With HSE06, we obtain for Pt₂CuZn in P4/mmm, No. 123 a cell volume per atom of 14 A^3/atom. Calculations on Na₂MgPbSe₄ in I4̄, No. 82 (at 1 GPa) with BEEF-vdW yield a cell volume per atom of 30 A^3/atom. Calculations on CdZnSSe in Pmm2 (+1.2% biaxial strain in the (001) plane) with MACE-MPA-0 (machine-learned potential) yield a cell volume per atom of 25 A^3/atom. Calculations on NaCaAt₃ in P6₃/mmc, No. 194 (at 3 GPa) with PBEsol yield a cell volume per atom of 39 A^3/atom. Calculations on NaLaHfSnO₆ in R3, No. 146 with SevenNet-l3i5 (machine-learned potential) yield a cell volume per atom of 13 A^3/atom. Calculations on In2Ga2S3Se in R3m (+2% biaxial strain in the (0001) plane) with rVV10 yield a cell volume per atom of 26 A^3/atom. With SG4, we obtain for CaLa₂SbN in P4/mmm, No. 123 a cell volume per atom of 24 A^3/atom. Calculations on FeRhPt₄ in Amm2, No. 38 with MACE-MPA-0 (machine-learned potential) yield a cell volume per atom of 15 A^3/atom. Calculations on In₅P₄Sb in Cm, No. 8 (under uniaxial strain of +3% in the [100] direction) with PET-OMAD-S+D3(BJ) (machine-learned potential) yield a cell volume per atom of 27 A^3/atom. With HSE06, we obtain for GaAl₄PAs₄ in Imm2, No. 44 (at 6 GPa) a cell volume per atom of 21 A^3/atom. With r2SCAN, we obtain for Ba₂CuAgC in P4/mmm, No. 123 a cell volume per atom of 26 A^3/atom. With r2SCAN, we obtain for Ga2Al2N3P in Cmm2 a cell volume per atom of 13 A^3/atom. With vdW-DF3-opt1, we obtain for CsMg₄PAs₂ in P4/mmm, No. 123 (biaxially strained by -2% in the (100) plane) a cell volume per atom of 25 A^3/atom. With PBEsol, we obtain for SrCa₂As₂ in P3̄m1, No. 164 (biaxially strained by +2.4% in the (0001) plane) a cell volume per atom of 30 A^3/atom. Calculations on 1T-HfSe2 in P-3m1 (at 6 GPa) with SCAN+rVV10 yield a cell volume per atom of 22 A^3/atom. With MS1, we obtain for Sr₂TiNbO₆ in I4/m, No. 87 a cell volume per atom of 13 A^3/atom.